InPd6Sn (P-6m2) / MACE-MPA-0 (machine-learned potential) / elastic stiffness c44 33.36 GPa / max. Γ phonon freq. (computed cell) 185.7 cm^-1 / isotropic Poisson ratio (VRH) 0.359 / longitudinal sound velocity vl (polycrystalline) 4.203 km/s / S-wave velocity of the polycrystalline material 1.972 km/s / Debye temperature from elastic constants 259.3 K
FrLiMgTe2 (I-4m2) / PET-MAD-S 1.6 (machine-learned potential) / elastic stiffness c44 12.30 GPa / isotropic Poisson ratio (VRH) 0.210 / longitudinal sound velocity vl (polycrystalline) 2.762 km/s / S-wave velocity of the polycrystalline material 1.674 km/s / Debye temperature from elastic constants 168.8 K